DFT results

Sc₅Ga₃N₇P (P3m1, no. 156), constrained to the Ga₃Al₅N₇P lattice by r2SCAN => average nearest-neighbor distance ⟨dNN⟩ 1.934 Å, mean first-shell distance ⟨R⟩ for the Sc site 1.966 Å